A surface Zr atom (bonded to 6 O, and to C of the adsorbate; 0.9 Å below the adsorbate-free surface's top heavy atom) beside intact adsorbed AlMe2Cl on bare monoclinic ZrO2(-111) (coverage 0.75 per nm²) was studied in r2SCAN+rVV10, where its length of the shortest zirconium–oxygen bond equals 2.04 angstrom, its longest Zr–O bond equals 2.28 angstrom and its d(Zr–C_ads) equals 2.85 angstrom.